Calculated properties

one Mo atom on free-standing monolayer 1H-MoTe2 with one Te vacancy in the upper face
functional: r²SCAN+rVV10
remark: not checked against measurements; assumes that the spin changes freely; leaving the opening costs more
penetration barrier from above, relative to the landing site: 2.28 eV
activation energy for passing through the sheet from below, starting from the landing site: 2.28 eV

a-Ga2O3, Ga atom (bonded to 4 O and 1 H; to 4 O without the defect; 1.70 Å from the defect) at an O vacancy holding one H (charge +1; as H on metal; the missing O was bonded to 3 Ga; nearest metals Ga at 1.7 Å, Ga at 2.1 Å, Ga at 2.3 Å, Ga at 3.3 Å and Ga at 3.3 Å)
functional: HSE06 on r²SCAN geometries
remark: such values missed their lab check; a learned potential made the glass
nuclear quadrupole coupling constant C_Q of ⁷¹Ga: 16.1 MHz

amorphous oxide with a metal composition of In:Ga:Zn = 2:1:3, Zn atom (bonded to 4 O; 2.02 Å from the defect) at an O vacancy (charge +2; the missing O was bonded to 1 Ga and 2 Zn; nearest metals Zn at 2.0 Å, Ga at 2.4 Å, Zn at 2.7 Å, Zn at 2.8 Å and Ga at 3.3 Å)
functional: r2SCAN
remark: such values missed their lab check; a learned potential made the glass; includes a lasting rearrangement of the glass
⁶⁷Zn quadrupole coupling constant (C_Q): 26.5 MHz
EFG asymmetry parameter η: 0.36

ZB gallium(III) arsenide, N incorporated on the As sublattice next to O incorporated on the As sublattice (NAs–OAs), charge 0, spin 1/2, about Cs symmetry, nucleus: As with 4 Ga at 2.45 to 2.46 Å, 6.28 Å from the atom with the most spin, mean of 2 alike
functional: r²SCAN on HSE06 geometries
remark: this charge is never the stable one; the isotropic part lacks core polarization; in a test radical the isotropic part was over 25% off the all-electron value
⁷⁵As isotropic hyperfine coupling constant a_iso: 39.9 MHz
⁷⁵As anisotropic HFCC (A∥ − A_iso)/2: 5.54 MHz

clean (111) surface of nickel, N atom (in C6H18N3Ti; bonded to 2 C and Ti, and to Ni of the surface) of the adsorbed product of the step Ti(NMe2)4 → Ti(NMe2)3* + NMe2*, adsorbate coverage of 1.20 per nm²
functional: RPBE ΔSCF on r²SCAN+rVV10 geometries
remark: not checked against measurements; the product may have lower forms
N 1s binding energy shift with respect to N bound to 2 C and one Ti in gas-phase TDMAT (work function of the adsorbate-free surface added): 0.48 eV

MoBr4* on Si-terminated Mo5Si3(110)
functional: r²SCAN+rVV10//rev-vdW-DF2
remark: the same calculation in rev-vdW-DF2 missed its lab check; some starts fell apart, so it may be short-lived
ΔE_ads (negative for stable adsorption): -3.04 eV
energy of formation from Mo(s), HBr(g) and H2(g): -4.26 eV

GaAl3P4 in P-43m, Re on Ga's site, an ordered alloy
functional: r2SCAN
nearest-neighbour distance dNN of Re (neighbour: P), charge +2: 2.32 angstrom
displacement of Re from the lattice site in charge state +2: 0.01 angstrom
nearest-neighbour distance dNN of Re (neighbour: P), charge +1: 2.33 angstrom
displacement of Re from the lattice site in charge state +1: 0.01 angstrom
nearest-neighbour distance dNN of Re (neighbour: P), charge 0: 2.33 angstrom
displacement of Re from the lattice site in charge state 0: 0.00 angstrom

AB-type Ir-on-Ir(100) thermal ALD (A = Ir(acac)3, B = CH3OH), doses: 10 Pa for 2 s then 100 Pa for 10 s, with 5 s purges, acac: acetylacetonate
functional: a mean-field microkinetic model on RPBE//rev-vdW-DF2 (worse than guessing on published processes)
remark: this model missed its lab check; the model has no sink for the precursor's carbon, so any that stays limits growth; saturation is unsure, as dense layers rebuild the surface; no growth of Ir; that may be false, as this functional puts deposition too far uphill
net GPC (Ir, 100 °C): 0.00 atoms/nm²
net GPC (Ir, 200 °C): 0.00 atoms/nm²
net GPC (Ir, 300 °C): 0.00 atoms/nm²
net GPC (Ir, 400 °C): 0.00 atoms/nm²

the reaction SiH3Cl* → SiH2Cl* + H* on Si-terminated NbSi2(10-12) precovered with 9.1 Cl per nm², 1.53 nm² cell
functional: harmonic transition-state theory on rev-vdW-DF2
remark: this method missed its lab check on clean surfaces' barriers; the surface itself rearranges; the layer rearranges into a lower form than its reference; an adsorbed state may be short-lived; the layer has a lower arrangement that the search missed; counts from the reactant's rearranged layer; the top may be too high, as its layer is in a higher form than the reactant's; the search may have missed a lower arrangement of the layer; may include a further rebuilding of the surface; the barrier may be far too high, as the top wasn't joined to the reactant; no saddle, as the path falls straight to the products
base-10 logarithm of the forward reaction rate constant in s⁻¹ at 200 °C: 4.0
base-10 logarithm of the forward reaction rate constant in s⁻¹ at 300 °C: 5.0
base-10 logarithm of the forward reaction rate constant in s⁻¹ at 400 °C: 5.7

a single Fe adatom on TiN(111), with a full layer of NH in the places of the next N, unreacted with the surface
functional: RPBE
remark: the same calculation in r2SCAN+rVV10 missed its lab check; rests on an intact structure that is metastable against reacting with the surface; an idealized termination
−E_ads, relative to the free atom (positive for stable adsorption): 2.32 eV

zircon (ZrSiO4), F incorporated on the O sublattice next to a H interstitial (F_O–H_i), charge -1, spin 1/2, about C1 symmetry, nucleus: O with 1 Si at 1.61 Å and 2 Zr at 2.19 Å, 2.19 Å from the atom with the most spin, the higher in isotropic coupling's size of 2 such
functional: DD-PBE0 on HSE06 geometries
¹⁷O isotropic hyperfine coupling constant: 4.66 MHz
anisotropic ¹⁷O hyperfine coupling constant b (A∥ = a + 2b): -1.57 MHz
spin density integrated over the atom's Voronoi cell: 0.034 electrons

TiSi in Pnma, Ru on Si's site
functional: r2SCAN
net Bader charge of ruthenium: -1.68 e
Ru site moment, m(Ru): 0 Bohr magnetons
relaxation volume ΔV_rel: 5.3 Å3
minimum Ru-Si distance: 2.43 angstrom
minimum Ru-Ti distance: 2.49 angstrom